{"formula": "bare Cu(111) surface relative to amorphous HfO₂ with 6.7 OH nm⁻²", "case": "initial uptake of (cyclopentadienyl)tris(dimethylamido)hafnium after the inhibitor (dimethylamino)trimethylsilane (100 Pa; a layer with a one-molecule gap in each cell wherever it stays), precursor partial pressure 10 Pa", "xc": "transition-state theory on optB88-vdW//r²SCAN+rVV10 (no better than guessing on published processes)", "remark": "r2SCAN+rVV10 missed its lab check on sticking probabilities; first steps on ideal surfaces, not a film's selectivity; one patch of a glass that a learned potential made; this approach missed its lab check on selectivity; uptake on Cu(111) may be too high; uptake on HfO2 is rough", "log10 of the uptake selectivity for Cu(111) over HfO₂ (ratio of rates) at 250 °C": 4.8}